First-principles data

formula; system; theory; remark; result
the aqueous cleavage of the Si-C bond of SiF3-CH3 (a cluster model of a low-k organosilicate) by acid hydrolysis with H3O⁺; no further explicit waters, etchant at 1 mol/L, direct path with no adduct; ωB97M-V/C-PCM//B3LYP-D4; "this method missed its lab check; the change with temperature is unreliable; with so few waters the separated reactants lie too high, so the etchant seems too reactive"; "common logarithm of the transition-state theory (TST) rate per bond per second in 1 molar etchant at 80 °C -14.6; common logarithm of the transition-state theory (TST) rate per bond per second in 1 molar etchant at 160 °C -10.5"
HF/H3O⁺ pathway for Si–N cleavage of the SiO_xN_y model cluster Si(OSiH3)2(OH)-NHSiH3 in water; associative mechanism, 3 additional explicit waters, preformed etchant complex at 1 mol/L; r²SCAN-D4/SMD//B3LYP-D4; "this method missed its lab check; the change with temperature is unreliable; ωB97M-V's Si-N barriers are far below those from measured etch rates"; log₁₀(k_TST/s⁻¹) per bond (80 °C, [preassociated etchant] = 1 M) 6.9
aqueous cleavage of the Si-H bond of Si(SiH3)(CH3)(OH)-H (a cluster model of silicon with carbon) by OH⁻; 3 added explicit waters, c(etchant) = 1 mol/L, along the associative path; DLPNO-CCSD(T)/CBS//B3LYP-D4 plus ωB97M-V/SMD solvation; "this method missed its lab check; the change with temperature is unreliable"; common logarithm of the transition-state theory (TST) rate per bond per second in 1 molar etchant at 80 °C 2.8
aqueous oxidation of the Si-H bond of Si(NH2)3-H (a cluster model of hydrogen-rich nitride or polysilazane) by HO2⁻; microsolvated by 3 additional H2O, c(etchant) = 1 mol/L, oxidation in multiple steps; ωB97M-V/C-PCM//B3LYP-D4; "this method missed its lab check; the change with temperature is unreliable; probably too high, as this functional overestimates saddles with a long O-O bond"; common logarithm of the transition-state theory (TST) rate per bond per second in 1 molar etchant at 80 °C 1.2
aqueous cleavage of the Y-O bond of Y(OH)2(H2O)-OSi(OH)3 (a cluster model of a silicate of Y) by acid hydrolysis with H3O⁺; 3 additional explicit water molecules, 1 M etchant, hydrolysis; LC-ωPBE-D3(BJ)/SMD//B3LYP-D4; "this method missed its lab check; the change with temperature is unreliable; the metal has fewer neighbors than in many solids, so may react far more easily than its film; the metal may hold too few waters; ωB97M-V's barriers on metals are below measured ones; forms with a further bridge, which can be much lower, were left out"; "common logarithm of the transition-state theory (TST) rate per bond per second in 1 molar etchant at 80 °C 7.6; common logarithm of the transition-state theory (TST) rate per bond per second in 1 molar etchant at 160 °C 8.4"
aqueous oxidation of the Si-Si bond of Si(SiH3)F2-SiH3 (a cluster model of silicon) by H2O2 with F⁻; stepwise oxidation mechanism, with 3 additional explicit waters, etchant as a preformed complex at 1 M; DLPNO-CCSD(T)/CBS//B3LYP-D4 plus ωB97M-V/SMD solvation; "this method missed its lab check; the change with temperature is unreliable"; log₁₀(k_TST/s⁻¹) per bond (80 °C, [preassociated etchant] = 1 M) 6.3
the aqueous cleavage of the Si-O bond of Si(OH)2F-OSiH3 (a cluster model of SiO2) by HF; 3 further explicit waters, etchant at 1 mol/L, associative path; ωB97M-V/C-PCM//B3LYP-D4; "this method missed its lab check; the change with temperature is unreliable"; common logarithm of the transition-state theory (TST) rate per bond per second in 1 molar etchant at 80 °C 3.6
reaction of the HF2⁻ anion with Si(OH)2F–OSiH3 (model compound for SiO2) that cleaves the Si–O linkage in water; 3 added explicit waters, c(etchant) = 1 mol/L, along the associative path; r²SCAN-D4/SMD//B3LYP-D4; "this method missed its lab check; the change with temperature is unreliable"; common logarithm of the transition-state theory (TST) rate per bond per second in 1 molar etchant at 80 °C 6.6
aqueous cleavage of the Si-Si bond of SiH-Si at a corner of a ten-atom cage cut from silicon and capped with H, as on a (111) face (a cluster model of silicon) by F⁻; 3 added explicit waters, c(etchant) = 1 mol/L, along the associative path; r²SCAN-D4/SMD//B3LYP-D4; "this method missed its lab check; the change with temperature is unreliable"; common logarithm of the transition-state theory (TST) rate per bond per second in 1 molar etchant at 80 °C -4.9
the aqueous cleavage of the Si-N bond of Si(NH2)3-N(SiH3)2 (a cluster model of silicon nitride) by HCl; 3 further explicit waters, etchant at 1 mol/L, its parts already together, direct path with no adduct; r²SCAN-D4/SMD//B3LYP-D4; "this method missed its lab check; the change with temperature is unreliable; probably overstates the barrier, as another protonated group would leave first; ωB97M-V's Si-N barriers are far below those from measured etch rates"; log₁₀(k_TST/s⁻¹) per bond (80 °C, [preassociated etchant] = 1 M) -12.2
aqueous cleavage of the Si-H bond of Si(SiH3)(NH2)(OH)-H (a cluster model of silicon with nitrogen) by HF2⁻; 3 added explicit waters, c(etchant) = 1 mol/L, along the associative path; DLPNO-CCSD(T)/CBS//B3LYP-D4 plus ωB97M-V/SMD solvation; "this method missed its lab check; the change with temperature is unreliable; probably overstates the barrier, as another protonated group would leave first"; common logarithm of the transition-state theory (TST) rate per bond per second in 1 molar etchant at 80 °C 0.8
the aqueous oxidation of the Si-Si bond of SiH(SiH3)2-SiH3 (a cluster model of silicon) by Cl2; 3 further explicit waters, etchant at 1 mol/L, one-step oxidation; LC-ωPBE-D3(BJ)/SMD//B3LYP-D4; "this method missed its lab check; the change with temperature is unreliable"; common logarithm of the transition-state theory (TST) rate per bond per second in 1 molar etchant at 80 °C -5.1